Computed values

With r2SCAN+rVV10, we obtain for near-interface V_O, SiO₂ on the polar faces of GaN (6.1 Å into the amorphous SiO2 from interface 1, the Ga face, (0001), of GaN against SiO2, total charge 0, reaction: Si-Si + a free H atom → Si• + H-Si, or a bridge of H) (remark: one path at one site in one model; the start was held apart, and is no minimum; not checked against measurements) a total-energy change from initial to final state of -1.91 eV.
With r2SCAN, we obtain for a native O atom near the a-Al₂O₃/ZnO(112̄0) interface (5.3 Å into the amorphous Al2O3 from interface 2, total charge +1, reaction: among the atoms of O-H, a step that breaks O-Al, Al-O, Al-O, Al-O and O-H and forms O-H, Al-O, Al-O, Al-O, Al-O and Al-O) (remark: one path at one site in one model; not checked against measurements) a total-energy change from initial to final state of 1.35 eV.
With RPBE, we obtain for the AsGaIn≡As• defect near the interface of Al₂O₃ on As-ended In₀.₅Ga₀.₅As(001) (1.3 Å into the In0.5Ga0.5As from interface 1, the upper As-terminated (001) face of In0.5Ga0.5As against Al2O3, total charge 0, reaction: among the atoms of As• + HCl, a step that breaks Al-O and Cl-H and forms As-H, Al-Cl, O-Al, O-Al, Al-O and Al-Cl) (remark: one path at one site in one model; may include a change elsewhere in the stack; the start is hardly a minimum; not checked against measurements) a total-energy change from initial to final state of -2.07 eV.
Calculations on a Si dangling bond (backed by three Si, a centre of the Pb family) near the interface of SiO₂ on Si₀.₇₅Ge₀.₂₅(110) strained to the silicon lattice (0.7 Å into the Si0.75Ge0.25 from interface 2, total charge 0, reaction: Si-H + H2O → Si-OH + H2) with RPBE (remark: one path at one site in one model; the bonds that change differ from those named; the reactants have a lower arrangement; the products have a lower arrangement; not checked against measurements) yield a total-energy change from initial to final state of 0.10 eV.